Compound	Space group	Theory	Bulk elastic modulus [GPa]
triclinic YScTa₂O₈	P1, no. 1	DFT (PBEsol)	129